{"compound": "Au3ScO6", "space_group": "P-1", "system": "H at an interstitial site", "method": "DD-RSH-CAM", "remark": "further charges may be stable", "transition level above valence band (+1/0) [eV]": 2.20, "transition level below conduction band (+1/0) [eV]": 1.16}
{"compound": "Sb8Se3S9", "space_group": "P-1", "system": "H at an interstitial site", "method": "DFT-HSE06", "transition level above valence band (+1/-1) [eV]": 1.17, "transition level below conduction band (+1/-1) [eV]": 0.51}
{"compound": "Mg3BN3 (magnesium boronitride)", "space_group": "P4/mmm", "system": "H at an interstitial site", "method": "r2SCAN with HSE06 band edges", "remark": "further charges may be stable", "transition level above valence band (+1/-1) [eV]": 0.99, "transition level below conduction band (+1/-1) [eV]": 0.27}
{"compound": "2H-tungsten(IV) sulfide", "space_group": "P6_3/mmc", "system": "substitutional O impurity at the S site adjacent to a W-site vacancy", "method": "DFT-HSE06", "transition level above valence band (0/-1) [eV]": 0.17, "transition level below conduction band (0/-1) [eV]": 1.34, "transition level above valence band (-1/-2) [eV]": 0.80, "transition level below conduction band (-1/-2) [eV]": 0.71}
{"compound": "Mg2CdZnS4", "space_group": "I-42m", "system": "Al on Zn's site", "method": "DFT-HSE06", "transition level above valence band (+1/0) [eV]": 3.40, "transition level below conduction band (+1/0) [eV]": 0.06}
{"compound": "C16H12K2O6", "space_group": "P2_1/c", "system": "C-site vacancy, site 4e at 0.47 0.07 0.02", "method": "DD-RSH-CAM", "transition level above valence band (0/-2) [eV]": 6.35, "transition level below conduction band (0/-2) [eV]": 0.25}
{"compound": "Bi3SbTe6", "space_group": "P2_1/m", "system": "Te-site vacancy, site 2e at 0.75 0.25 0.22", "method": "DD-RSH-CAM", "remark": "further charges may be stable", "transition level above valence band (+2/0) [eV]": 0.64, "transition level below conduction band (+2/0) [eV]": 0.20}
{"compound": "Hf3SnO8", "space_group": "P2", "system": "interstitial O", "method": "r2SCAN with HSE06 band edges", "transition level above valence band (+2/+1) [eV]": 0.47, "transition level below conduction band (+2/+1) [eV]": 5.04, "transition level above valence band (+1/0) [eV]": 1.02, "transition level below conduction band (+1/0) [eV]": 4.49, "transition level above valence band (0/-2) [eV]": 2.60, "transition level below conduction band (0/-2) [eV]": 2.90}